Simulation summary

CoSi₂(110) slab with one S atom substituted at the Co site 1.9 Å below its Co/Si-terminated surface | RPBE on rescaled rev-vdW-DF2 geometries (remark: the same calculation in rev-vdW-DF2 missed its lab check on pure metals; metastable, as the impurity lies over 1 eV lower away from the site) | substitution energy (S taken from gaseous H2S minus H2, Co returned to ferromagnetic solid Co) 2.40 eV | segregation energy (from the like site 3.8 Å deep, negative if this site is favored) -0.04 eV
layer of N adatoms on Si/Ti-terminated TiSi(210), axes b < c < a, 5.1 N atoms/nm² | RPBE on rescaled rev-vdW-DF2 geometries (remark: the same calculation in rev-vdW-DF2 missed its lab check on pure metals) | mean adsorption energy per N atom (N taken from gaseous NH3 minus 3/2 H2, negative if exothermic) 0.13 eV
zinc-blende gallium arsenide (No. 216), complex of an arsenic-on-gallium antisite defect and the gallium vacancy (AsGa–VGa), overall spin moment 0 μB when the defect charge is -1, 1 μB when it is -2 | DD-r2SCAN | mass-weighted displacement ΔQ between the charge states (-1/-2) 2.17 amu^½ Å | largest displacement of an atom between the charge states (-1/-2) 0.11 Å
Cu in place of Al at the Σ = 7 (321) symmetric tilt grain boundary (tilt axis [-111]) in CsCl-type RuAl, 1 solute atom per 1.00 nm² | RPBE (remark: not checked against measurements) | segregation energy from a substitutional site in bulk RuAl (negative if bound) (most stable site) -0.41 eV
Ru(0001), with a quarter layer of O in hcp hollows (2×2), F atom (bonded to Ti; one of 2 alike) of intact adsorbed TiF4, coverage 0.99 per nm² | r2SCAN ΔSCF on r2SCAN+rVV10 geometries (remark: not checked against measurements; a bond of the surface opens) | core-level F 1s binding-energy shift (relative to F bonded to Ti in gaseous TiF4, after adding the adsorbate-free surface's work function) -4.06 eV | initial-state part of the F 1s shift (relative to F bonded to Ti in gaseous TiF4, after adding the adsorbate-free surface's work function) -1.39 eV | final-state (screening) part of the F 1s shift (relative to F bonded to Ti in gaseous TiF4, after adding the adsorbate-free surface's work function) -2.67 eV
α-cristobalite SiO₂(101) with 4.9 single Si-OH groups per nm², reaction O-AlMeCl* + O3 → O-AlCl(CH2-OOOH)* (oxidant's insertion; following O-H* + AlMe2Cl → O-AlMeCl* + CH4; the grafted Al is bonded to one O and one OH of the surface), surface supercell of 1.63 nm² | HSE06-D3(BJ)//r2SCAN+rVV10 (remark: not checked against measurements; one determinant describes ozone poorly; the saddle may be that of another motion) | activation barrier (from the adsorbed state) 0.55 eV | transition-state energy (relative to the separated reactants) 0.25 eV | reverse barrier 2.39 eV | overall barrier (largest rise from any state to a later one) 0.55 eV
protonolysis reaction Sn(CH₃)₄(g) + HBr(g) → Sn(CH₃)₃Br(g) + CH₄(g) | transition-state theory with Eckart tunneling on ωB97M-V//ωB97X-D3(BJ) (remark: this method missed its lab check on rates) | log10 of the reaction probability per collision (100 °C, high-pressure limit) -14.2 | log10 of the reaction probability per collision (200 °C, high-pressure limit) -11.9 | log10 of the reaction probability per collision (300 °C, high-pressure limit) -10.5 | log10 of the reaction probability per collision (400 °C, high-pressure limit) -9.4
the reaction WCl5* → WCl4* + Cl* on Si-terminated tetragonal WSi2(112) precovered with 3.2 N(CH3)2 per nm², 1.24 nm² cell | harmonic transition-state theory on RPBE//rev-vdW-DF2 (remark: only an estimate, as no saddle converged; may be too fast, as any rise to the separated fragments isn't counted; the reactant is unbound in this method, so this means little) | log10 of the forward rate constant in s⁻¹ (200 °C) 10.6 | log10 of the forward rate constant in s⁻¹ (300 °C) 10.9 | log10 of the forward rate constant in s⁻¹ (400 °C) 11.1